IGZO (P2/m, monoclinic), N_O–Si_Ga pair, Ga and Zn ordered in rows, charge +1, spin 1/2, on the O site with 2 Ga and 2 Zn at a mean 2.03 Å, about C1 symmetry, nucleus: In with 6 O at 2.13 to 2.28 Å, 3.26 Å from the atom with the most spin | HSE06 (remark: the isotropic part lacks core polarization) | isotropic ¹¹⁵In hyperfine coupling a: -13.6 MHz | axial ¹¹⁵In hyperfine coupling b (A∥ = a + 2b): -0.30 MHz
cubic indium(III) oxide, C_O–V_O pair, charge +1, spin 1/2, about C1 symmetry, nucleus: In with 4 O at 2.06 to 2.30 Å and 1 C at 2.12 Å, 2.12 Å from the atom with the most spin | r²SCAN on HSE06 geometries (remark: this charge is never the stable one; the isotropic part lacks core polarization) | isotropic ¹¹⁵In hyperfine coupling a: -279 MHz | axial ¹¹⁵In hyperfine coupling b (A∥ = a + 2b): 4.62 MHz